Computed values

ordered Sn0.25Ge0.5Si0.25 (Pca21) by DFT-r2SCAN -> magnetization M 0.00 μB per atom
Mg2Zn2SiN4 (P63cm) by DFT-r2SCAN -> magnetization M 0.00 μB per atom
BaLa5Ir3 intermetallic (C2/m) by DFT-r2SCAN -> volume 35.5 A^3/atom
In12P10S3 (R3), light: lamp, lifetime: 1, gap: HSE06, bands: semilocal by a photovoltaic cell's simulation (drift-diffusion, with HSE06's gap and AMSET on r2SCAN's bands) -> power conversion efficiency under lamp illumination 23.5 %, open-circuit photovoltage under lamp light 0.69 V, J_sc/P_in under the lamp 450 mA/W, PV cell fill factor in lamplight 76 %
Ca3Hf2Ge (calcium hafnium germanide) (P21/m) by DFT-r2SCAN -> density 5.04 g cm⁻³, E_hull (compound itself excluded from the hull) 74 meV per atom, atomisation energy per atom 4.10 eV per atom, DOS(E_F) 0.45 per eV per atom
2H-vanadium diselenide (P63/mmc), double counting: fixed, bands: r2scan, kelvin: 600 by r2SCAN+DMFT at 600 K with a fixed double counting, paramagnetic -> largest PM-state long-lived site magnetic moment along one axis calculated with DMFT 0.59 μ_B, highest DMFT-calculated instantaneous local moment along the quantization axis 1.84 μ_B
Ta3Pt5Sb5 (C2) by HSE06 with spin-orbit coupling -> calculated energy band gap 1.15 eV
MgZrSnO4 (magnesium zirconium tin oxide) (Pc) by r2SCAN+rVV10 -> heat of formation -2.83 eV per atom
Li4AgTiSi2O9 (P4mm) by DFT-r2SCAN -> density 3.43 g cm⁻³, atomisation energy per atom 5.34 eV per atom
Cd3In4Se9 (cadmium indium selenide) (C2), (20-1) surface by r2SCAN+rVV10 -> surface energy γ 0.53 J m⁻²
VSbO4 (I41md) by r2SCANh -> calculated smallest valence-to-conduction band separation at the same k-point 2.06 eV, density 6.01 g cm⁻³, E_hull (compound itself excluded from the hull) -20 meV per atom; vs expt.: VSbO4 (P42/mnm): density = 5980 kg/m³
Zn2ZrO4 (zinc zirconium oxide) (Pbcn) by DFT-r2SCAN -> heat of formation -2.41 eV per atom